Simulation summary

CH<sub>3</sub>CH(CH<sub>3</sub>)OH* → CH<sub>3</sub>CH(CH<sub>2</sub>)OH* + H* on Ir(111) with 2.5 Me-amd per nm², 1.61 nm² cell, Me-amd: N,N'-dimethylacetamidinate / rev-vdW-DF2 (remark: this method missed its lab check on clean surfaces' barriers; any barrier to entering the layer is left out) / energy of the transition state relative to the gas-phase reactant 0.26 eV